Simulation summary

An Al atom (in a molecule with no bond to the surface; bonded to O and 2 C) of intact adsorbed AlMe2(OiPr) on Ru(0001), with a full layer of H in fcc hollows (coverage 0.99 per nm²) was studied in r2SCAN+rVV10 (remark: at best metastable, as a reacted form is lower), where its bond length Al-O equals 1.71 Å, its bond length Al-C equals 1.95 Å and its height above the adsorbate-free surface's top heavy atom equals 3.5 Å.